DFT results

orthorhombic Cd$_{3}$S$_{2}$Se (Pmn2$_{1}$, No. 31) / PBEsol / volume 25.8 Å³/atom
HgO (P3221), +2.4% uniaxial strain along [0001], other dimensions held / HSE06+BSE / binding energy of the lowest direct exciton 0.407 eV